DFT results

Compound, Symmetry, Case, Theory, Remark, Result
3C-SiC, F-43m, "Ti on C's site, charge +1, 1 unpaired electron, Ti relaxed off the site, like an interstitial beside a vacancy, no free-carrier scattering, 1e20 defects/cm³", HSE06 (partly with r2SCAN force constants) + T-matrix and Boltzmann transport, "the same calculation in r2SCAN missed its lab check on dopants that give free carriers; the defect's scattering is probably a little low; leaves out scattering by the defect's spin or reorientation; may not be converged in the phonon mesh; from a small supercell, whose images affect the defect strongly", lattice thermal conductivity κ_L at 300 K including only the force-constant perturbation of the defect 220 W m⁻¹ K⁻¹
amorphous In-Ga oxide (In:Ga = 1:1), -, "In atom (neighbours O at 2.04, 2.12, 2.22 and 2.24 Å; H at 1.81 Å; nearest metal In at 3.24 Å; 1.81 Å from the defect) at interstitial H (charge -1; as H on metal; nearest metals In at 1.8 Å, In at 2.2 Å, In at 2.5 Å, Ga at 3.0 Å and Ga at 3.2 Å)", r2SCAN ΔSCF, "not checked against measurements; a learned potential made the glass; usually not the lowest form at this charge; without the cell's charged background, about 0.2 eV higher per unit of positive charge", XPS chemical shift ΔE_b of the In 3d level relative to its mean in the defect-free film -0.36 eV
clean (110) surface of molybdenum, -, "one impact of a neutral 5 eV Cl atom, incident along the normal, on a line that passes 0.87 Å from Mo at the top and 0.84 Å from Mo 2.1 Å below the top, slab at 0 K, at the moment of the greatest force on the projectile", RPBE on r2SCAN geometries, "not checked against measurements; one trajectory, not a mean", potential energy referenced to the undisturbed surface and a distant projectile 2.15 eV
"hydroxylated monoclinic HfO2(-111), with 2.3 terminal OH and 2.3 bridging OH per nm²", -, "reaction (O)2Hf(NMe2)2* + H2O → (O)2Hf(NMe2)(OH)* + HNMe2 (co-reactant's ligand exchange; following O-H* + Hf(NMe2)4 → O-Hf(NMe2)3* + HNMe2 and then O-H* + O-Hf(NMe2)3* → (O)2Hf(NMe2)2* + HNMe2; the grafted Hf is bonded to four O of the surface), 1.31 nm² cell", RPBE//r2SCAN+rVV10, r2SCAN+rVV10 missed its lab check on barriers; the barrier may be largely the molecule's release from another site, "ΔE‡ (largest minimum-to-saddle-point energy rise) 0.54 eV; relative energy of the transition state (zero = separated reactants) -0.07 eV; reverse reaction barrier, largest minimum-to-saddle-point rise 1.04 eV"
Ge at the coincidence interface of Cu(111) with Ta-terminated WC-type TaN(0001), -, "one solute atom per 0.66 nm², matched at 4:3 surface cells, rotated by 30°, TaN strained by -0.6% and -0.6%", RPBE, "the same calculation in r2SCAN missed its lab check; an idealized interface, with no sites tried inside the TaN; the conductor would break within itself first", "free-surface minus interface segregation energy per solute atom (Rice-Wang, negative = embrittling), with the solute on the Cu fracture surface -0.24 eV"
"Si2H6* → SiH3SiH2* + H* elementary reaction on Si-terminated PtSi ((011) facet, axes b < a < c) with an Si precoverage of 15.8 per nm²", -, 1.58 nm² cell, rev-vdW-DF2, the search may have missed a lower arrangement of the layer, "transition-state Si–H bond length for the bond being broken 1.68 angstrom; absolute value of the transition-state imaginary frequency, frozen slab 212 cm^-1; q_Bader(ads) at the TS -0.24 e; zero-point energy contribution to the forward activation barrier -0.05 eV"
Ag monomer at an A step (square microfacet) on Zr(0001), -, -, r2SCAN+rVV10, this method missed its lab check on barriers; the slab's magnetism may be an artefact, "diffusion barrier for hops on the terrace above the step 0.082 eV; E_a for hopping along the step foot 0.289 eV; descent saddle-point energy for the hop mechanism, relative to the upper-edge adsorption site 0.537 eV; ESB for a descending hop (descent transition state relative to terrace transition state) 0.589 eV; step-down diffusion barrier via atomic exchange, relative to the upper-edge site 0.512 eV; additional step-edge barrier for exchange descent, taken as descent saddle energy minus terrace saddle energy 0.563 eV"
atomic H adsorbed on Si-terminated IrSi(011) (axes b < a < c) precovered with 10.2 P per nm², -, 1.57 nm² cell, optB88-vdW//rev-vdW-DF2, the same calculation in rev-vdW-DF2 missed its lab check on clean surfaces; the surface itself rearranges, "ΔE_form, H2(g) reference -0.17 eV; ΔΔE_ads vs. clean surface (positive = weaker binding) 0.12 eV"
O interstitial in amorphous In2O3, -, mean over 8 sites with 4 In around the defect's anion, HSE, a learned potential made the glass; not checked against measurements; it may sooner change its charge at most sites; a lower hop is often missed, "lowest single-hop barrier (charge -2, the spare oxide ion moves on) 0.98 eV"
interstitial boron at the coincidence interface of MoSi2(110) (tetragonal) with Ru(0001), -, "one solute atom per 1.24 nm², matched at 7:19 surface cells, rotated by 4.2°, Ru strained by 1.6% and 1.3%", GGA-PBEsol, "the same calculation in r2SCAN missed its lab check; an idealized interface, with no sites tried inside the Ru; the conductor would break within itself first", "free-surface minus interface segregation energy per solute atom (Rice-Wang, negative = embrittling), with the solute on the Ru fracture surface -0.47 eV"
HZO (HfZrO4), #7, "substitutional silver on the hafnium site (AgHf), net spin 1 μB at charge -2 and 0 μB at charge -3", HISS, -, ΔQ (-2/-3) 2.11 amu^½ Å; ΔR_max between charge states -2 and -3 0.18 angstrom
gas-phase reaction SiHCl2F + HF → SiHClF2 + HCl, -, -, ωB97M-V//ωB97X-D3(BJ), -, Eckart κ(T) for the highest transition state at T = 100 °C 1.1; Eckart κ(T) for the highest transition state at T = 200 °C 1; Eckart κ(T) for the highest transition state at T = 300 °C 1; Eckart κ(T) for the highest transition state at T = 400 °C 1
the third transition state in the aqueous cleavage of the Y-O bond of YF2(H2O)-OY(OH)2(H2O) (a cluster model of Y2O3) by H3PO4, -, "3 further explicit waters, etchant at 1 mol/L, a path on which the metal first binds the new group; at this point: Y-O breaks", B3LYP-D4/C-PCM, -, Y-O bond distance (bond to the leaving group) 3.129 angstrom; magnitude of the imaginary vibrational frequency 89 cm^-1
amorphous Ga2O3, -, "Ga atom (with a share of the trapped electrons; neighbours O at 1.94, 1.97, 2.01 and 2.04 Å; nearest metal Ga at 2.52 Å; 1.43 Å from the defect) at an O vacancy (charge 0; the missing O was bonded to 3 Ga; nearest metals Ga at 1.4 Å, Ga at 1.7 Å, Ga at 2.3 Å, Ga at 3.3 Å and Ga at 3.4 Å)", HSE06 on r2SCAN geometries, such values missed their lab check; a learned potential made the glass; includes a lasting rearrangement of the glass, nuclear quadrupole coupling constant C_Q of ⁷¹Ga -18.0 MHz; quadrupolar asymmetry parameter η_Q 0.84
bare Cu(100), -, "reaction NH3 → NH2* + H* (dissociative adsorption), 1.01 nm² cell", RPBE//r2SCAN+rVV10, r2SCAN+rVV10 missed its lab check on barriers, forward reaction barrier from the adsorbed state 1.59 eV; relative energy of the transition state (zero = separated reactants) 1.29 eV; barrier for the reverse reaction 1.02 eV
layered hexagonal (held flat) Al0.75Sc0.25N with Ca on 8.33% of the cation sites and Hf on 8.33% of the cation sites, -, "stress-free, one quasi-random Al28Sc12Hf4Ca4N48 cell", r2SCAN+rVV10, not checked against measurements, cell length a 3.490 angstrom; cell parameter c 4.367 angstrom
polar Pca2₁ ZrO2 with cation-site fractions of 6.25% Ca and 6.25% Mo, -, "stress-free, one quasi-random Zr28Ca2Mo2O64 cell, uniform polarization reversal through the tetragonal structure", GGA-PBEsol, not checked against measurements, "energy of the polarization-reversed state with respect to the starting state, for a fixed dopant arrangement -7.5 meV per formula unit; P_s along c (ΔP/2) 52.9 μC cm⁻²"
AlH3(N(CH3)3) adsorbed on Ru(0001) precovered with 2.5 acac per nm², -, "1.59 nm² cell, acac: acetylacetonate", r2SCAN+rVV10//rev-vdW-DF2, the same calculation in rev-vdW-DF2 missed its lab check on clean surfaces, adsorption energy E_ads (negative = bound) -3.68 eV
HCOO coadsorbed with EtCp on Rh(211) (EtCp preadsorbed at 1.7 nm⁻²), -, 1.78 nm² cell, rev-vdW-DF2, this method missed its lab check on clean surfaces; the clean surface's cell may differ in width, ΔΔE_ads vs. clean surface (positive = weaker binding) -0.13 eV
molybdenite (molybdenum disulphide), #194, "complex of substitutional fluorine on the sulfur site and substitutional nitrogen on the sulfur site (FS–NS), 2H polytype, at the measured lattice, charge 0, C3v symmetry, local vibrational mode: the 3rd highest of 3, mostly of atoms other than the defect's N and F, in a phonon gap", r²SCAN, "its lab check passed, but had no case like this", ν_harm(¹⁵N) − ν_harm(¹⁴N) for isotopic substitution of the defect N -0.5 cm^-1
rutile TiO2, P42/mnm, "Pd on Ti's site, charge -2, spin 1, about D2h symmetry, nucleus: Ti with 6 O at 1.86 to 2.00 Å, 3.57 Å from the atom with the most spin, mean of 4 alike", r2SCAN on HSE06 geometries, "hardly checked against measurements for such a metal; the orbital term is left out, and may be large; in a test radical the isotropic part was over 25% off the all-electron value", "axial component of the ⁴⁷Ti hyperfine tensor, (A∥ − a_iso)/2 0.37 MHz"
hafnon (hafnium silicate), -, "substitutional scandium on the hafnium site (ScHf), charge +1, spin 1, about C1 symmetry, nucleus: Sc with 8 O at 2.05 to 2.77 Å, part of the defect, 2.29 Å from the atom with the most spin", HSE, "transition-metal guests' couplings missed their lab check; a lower, rearranged state exists", isotropic component of the ⁴⁵Sc hyperfine interaction -7.81 MHz; axial ⁴⁵Sc HFC parameter b (A_∥ = A_iso + 2b) -0.39 MHz
"Cd-doped γ-InSe (space group R3m), 2% Cd on the In sublattice, 3.4×10²⁰ cm⁻³", -, "bulk layered crystal, periodic array of neutral dopants, site beside 3 Se and 1 In (in its layer's upper half, along z), at the undoped r2SCAN+rVV10 lattice, site symmetry 3m, no spin-orbit coupling", r2SCAN on r2SCAN+rVV10 geometries, "not checked against measurements; another form is close in energy, and other methods may prefer it", free-hole density normalized to the dopant density (p/N_dop) 1
"Pd(111) slab, initially bare, with Cl surface coverage of 15.3 atoms per square nanometre", -, 0.79 nm² cell, r2SCAN+rVV10, "a rebuilt layer, which a real surface needn't reach; its electronic state is in doubt; r2SCAN+rVV10's magnetism here may be an artefact", "N_broken (back bonds, per cell) 29"
amorphous phase of In-Ga-Zn-O with 1:3:2 cation stoichiometry, -, "O atom (bonded to 3 Ga; 3.48 Å from the defect) at an O vacancy holding two H (charge 0; as two H on metals; the missing O was bonded to 1 Ga and 3 Zn; nearest metals Zn at 1.7 Å, Zn at 2.0 Å, Ga at 2.3 Å, Zn at 2.9 Å and Ga at 3.2 Å)", LAK on r2SCAN geometries, such values missed their lab check; a learned potential made the glass, ¹⁷O quadrupole coupling C_Q (eQV_zz/h) 5.39 MHz
4H-SiC(11-20)/SiO2 interface structure, -, C atom (bonded to 1 O at 1.46 Å and 3 Si at 1.82 to 1.93 Å; 2.6 Å from the defect's centre; 0.8 Å into the 4H-SiC from the interface) at N on C's site with added H (charge +2; 0.5 Å into the 4H-SiC from the interface) in a stack, r2SCAN ΔSCF on HSE06 geometries, atoms' shifts narrowly missed their lab check; one small model of the interface, XPS binding-energy shift of C 1s from the same atom's defect-free value 1.41 eV
"GaF3 + (CH3)3CNH2 → Ga((CH3)3CNH)F2 + HF (protonolysis, gas phase)", -, -, ωB97M-V//ωB97X-D3(BJ), -, molar reaction enthalpy Δ_rH at T = 298 K 18.2 kJ mol⁻¹; Gibbs free energy of the products relative to the reactants at 100 °C and 1 bar 22.7 kJ mol⁻¹; Gibbs free energy of the products relative to the reactants at 200 °C and 1 bar 24.4 kJ mol⁻¹; Gibbs free energy of the products relative to the reactants at 300 °C and 1 bar 26.2 kJ mol⁻¹; Gibbs free energy of the products relative to the reactants at 400 °C and 1 bar 27.8 kJ mol⁻¹
AlI3 adsorbed on Al/Ni-terminated NiAl(110) precovered with 1.2 iPr-amd per nm², -, "1.64 nm² cell, iPr-amd: N,N'-diisopropylacetamidinate", rev-vdW-DF2, this method missed its lab check on clean surfaces; a bond is so stretched that an adsorbate may be little more than its pieces; an adsorbed state may be short-lived; it may split as it lands, adsorption energy E_ads (negative = bound) -1.87 eV
amorphous phase of In-Ga-Zn-O with 4:1:1 cation stoichiometry, -, "In atom (bonded to 5 O; 3.57 Å from the defect) at an O vacancy with one H 3.5 Å away (charge -1; as H on metal; the missing O was bonded to 2 In and 1 Ga; the metals nearest to the vacant site are In at 1.7 Å, In at 1.8 Å, In at 2.1 Å, In at 3.0 Å and In at 3.6 Å)", LAK on r2SCAN geometries, "such values missed their lab check, which had only other elements; a learned potential made the glass; it may ionize in a larger cell; metals trap two of the electrons, and in HSE06 such forms are almost never as stable as charge +1", ¹¹⁵In NMR quadrupolar coupling parameter C_Q 207 MHz
"AlN:Sn (P63mc, [Sn] = 3.0×10²¹ cm⁻³, 6.25% of Al sites)", -, "periodic array of neutral dopants, at the undoped r2SCAN lattice, no spin-orbit coupling", TASK on r2SCAN geometries, not checked against measurements; its carriers are neither clearly free nor bound, "calculated mean height above the valence band edge of the minority-spin impurity band in the forbidden gap 5.15 eV; calculated bottom of the dopant-induced minority-spin band in the bandgap, referenced to the top of the valence band 4.42 eV; calculated upper limit of the minority-spin band of impurity gap states above the valence-band maximum (VBM) 5.49 eV; occupation of the minority-spin impurity band in the band gap 1 %; dopant (Sn) contribution to the spin-minority defect band in the gap 32 %; combined contribution of the sites adjacent to the Sn dopant to the spin-minority defect band in the gap 54 %"
amorphous In-Ga-Zn oxide (In:Ga:Zn = 1:1:4), -, "O atom (neighbours Ga at 1.82 Å (which has 3 O), Zn at 1.93 Å (5 O), Zn at 1.94 Å (4 O); 2.26 Å from the defect) at an O vacancy holding one H (charge 0; as H on metal; the missing O was bonded to 2 Ga and 2 Zn; nearest metals Ga at 1.8 Å, Zn at 1.8 Å, Zn at 2.5 Å, Ga at 2.6 Å and Zn at 3.3 Å)", HSE06 on r2SCAN geometries, a learned potential made the glass; it may ionize in a larger cell; this form is never the stable one in HSE06, s-orbital spin population in the atom's PAW sphere 0.004 electrons; p component of the local spin magnetization in the PAW sphere 0.082 electrons
"rearranged fluorinated wurtzite ZnO(10-10) with surface F, after 2.2 O/nm² are each replaced by 2 F", -, 1.34 nm² cell, r2SCAN+rVV10, "a rebuilt layer, which a real surface needn't reach; from a provisional projection", mean back-bond ICOHP before the modification step for surface zinc that takes up 2 added F (only bonds to fluorine and oxygen that remain intact) -1.93 eV; post-modification mean ICOHP of intact back-bonds to F and O at surface Zn sites with 2 added F -1.79 eV